Computed values

When monoclinic PdNiGe2 [#11] (uniaxial [001] strain of -3.6%, laterally clamped) is calculated with DFT-PBEsol, the density of states within about 0.2 eV of the Fermi energy is 0.295 states/eV per atom, the E_strained − E_unstrained is 12.54 meV per atom and the applied uniaxial stress (σ > 0 for tension) is -7.927 GPa.